Calculated properties

Calculations on an unsupported w-ZnO(10-10) film (P6_3mc, 2 cation layers) (zero adsorbate coverage) with r²SCAN+rVV10 (remark: this method missed its lab check; the film left that phase as it relaxed, and what it became depends on the search) yield a change from the bulk in the spacing between cation layers 1 and 2 (counted from the surface, mean of both faces) of -5.4 %. Calculations on the CH3CHCHC adsorbate on the Al/Rh-terminated RhAl(110) facet with RPBE//rev-vdW-DF2 (remark: the same calculation in rev-vdW-DF2 missed its lab check) yield a formation energy (against CH4(g) and H2(g)) of 5.56 eV. Calculations on Mg-doped ZnO (P63mc, 1.39% of Zn sites substituted, 5.9×10²⁰ cm⁻³) (periodic dopants in the neutral charge state, lattice vectors of the r2SCAN-relaxed undoped host, spin-orbit effects omitted) with TASK on r²SCAN geometries (remark: not checked against measurements) yield a shift of the valence band edge on doping (aligned at the host's cores) of -0.013 eV, a spectral weight kept by the valence band edge of 99 %, a share of the valence band edge on Mg of 0.0 %, a shift of the conduction band edge on doping (aligned at the host's cores) of 0.028 eV, a spectral weight kept by the conduction band edge of 100 % and a share of the conduction band edge on Mg of 0.2 %. Calculations on the GeH2(OH)-SnH3 + CH3C(O)OOH reaction in water (Ge-Sn bond oxidation, cluster model of GeSn) (oxidation in a single elementary step, 1 molar etchant, 3 more waters included explicitly) with ωB97M-V/SMD//B3LYP-D4 (remark: this method missed its lab check) yield an electronic energy of the reactant complex relative to the separated reactants of -35.3 kJ/mol and an electronic energy of the product complex relative to the separated reactants of -425.9 kJ/mol. With CCSD(T)//PBE0-D3(BJ), we obtain for the gas-phase reaction Sb(OH) → Sb + OH (remark: not checked against measurements) a bond dissociation enthalpy at 298 K of 288.3 kJ/mol. Calculations on a Cl atom (in Cl3Si; bonded to Si; one of 3 alike) of reacted SiCl4 (split into Cl3Si (on O) and Cl (with no bond to the surface)) on AlN(10-10) with coadsorbed OH and H, one on each first-layer Al and N atom, respectively (adsorbed at a surface density of 1.08 × 10¹⁴ per cm²) with HSE06 ΔSCF on r²SCAN+rVV10 geometries (remark: not checked against measurements; the surface is metastable, as it has a lower form; other products may be lower) yield a core-level Cl 2p3/2 binding-energy shift (relative to Cl bonded to Si in gaseous SiCl4) of -2.20 eV. Calculations on the formation of [AuCl(H2O)3]²⁺ from [Au(H2O)4]³⁺ and Cl⁻ in aqueous solution with release of H2O with PBE0-D3(BJ)/SMD//B3LYP-D4 with 12 explicit outer waters (remark: the same calculation in ωB97M-V/SMD missed its lab check; the method's mean absolute error on like measurements is 2.2 log units) yield a log10 of the binding constant at 25 °C of 8.5. Calculations on Nb on the Ga site (Nb_Ga) in hexagonal gallium nitride (direction-averaged, q = +2, n_def = 1e20 cm⁻³, carrier-phonon scattering not included) with PBEsol (partly with r²SCAN force constants) + T-matrix and Boltzmann transport (remark: the same calculation in r2SCAN missed its lab check on dopants that give free carriers; the defect's scattering is probably a little low; from a small supercell, whose images affect the defect strongly) yield a lattice thermal conductivity at 300 K (free paths limited by boundaries to 20 nm) of 16.9 W/(m K), a lattice thermal conductivity at 300 K (free paths limited by boundaries to 100 nm) of 40.1 W/(m K) and a lattice thermal conductivity at 300 K (free paths limited by boundaries to 1000 nm) of 82.4 W/(m K). Calculations on the gas-phase ion-pair formation e⁻ + Si(OH)(OEt) → Si(OEt)⁺ + OH⁻ + e⁻ with ωB97M-V//ωB97X-D3(BJ) (remark: not checked against measurements) yield a thermochemical threshold energy at 0 K of 9.58 eV. Calculations on A15 V3As (space group Pm-3n, No. 223) (r2SCAN-optimized geometry) with PBEsol + Boltzmann transport with a constant mean free path (remark: the same calculation in r2SCAN missed its lab check) yield an apparent carrier density from the size of the mean Hall coefficient at 295 K of 1.36 ×10²² cm⁻³ and a Hall mobility at 295 K per nm of mean free path of 1.97 cm²/(V s). Calculations on the fcc Cu(111) junction with an H areal density of 7.5 × 10¹⁸ m⁻² between the two Cu leads (bottom-to-top order, close-packed directions parallel, both leads aligned) with DFT-PBEsol (remark: the same calculation in r2SCAN missed its lab check; an idealized interface) yield a work of separation (at the weakest cut) of 2.46 J/m². Calculations on charge-compensated Ba-doped tetragonal ZrO2 (P42/nmc) with Ba on 3.12% of cation sites and vacancies on 1.56% of O sites (polar-phase (001) in-plane lattice, ε∥ = 0%, this phase in its lowest-energy epitaxial orientation, single quasirandom Zr31BaO63 supercell) with r²SCAN+rVV10 (remark: this method missed its lab check) yield an energy relative to the polar Pca21 film of 33.4 meV per formula unit. With DFT-r2SCAN, we obtain for the (32-51) twin in hcp Ru a radius of the largest interstitial hole, to the nearest nucleus of 2.18 Å. With HSE06-D3(BJ)//r²SCAN+rVV10, we obtain for the reaction Cl* + H* → HCl(g) (recombinative desorption) at the two atoms of one dimer (Si-Cl and Si-H) on otherwise clean Si(001)-2×1, with one Ge atom in the nearest like top site that isn't bonded to the site (2.36 nm² cell) (remark: not checked against measurements) a reaction energy (to the separated products) of 2.83 eV. With dielectric-dependent range-separated hybrid r²SCAN, we obtain for free-standing hexagonal BN monolayer with one N atom replaced by Au a most stable charge with Fermi level in mid gap of 0.00 e, a highest stable charge of 2 e and a lowest stable charge of -1 e. Calculations on an O atom (bonded to 3 Ga; to 3 Ga and 1 Zn without the defect; 3.61 Å from the defect) at an O vacancy (charge +2; the missing O was bonded to 2 In and 2 Zn; nearest metals In at 2.4 Å, Zn at 2.4 Å, Zn at 2.5 Å, In at 2.7 Å and Ga at 3.4 Å) in low-density a-InGaZnO4 model with ρ = 5.24 g·cm⁻³ with LAK on r²SCAN geometries (remark: such values missed their lab check; a learned potential made the glass) yield a quadrupole coupling C_Q of ¹⁷O of -3.42 MHz.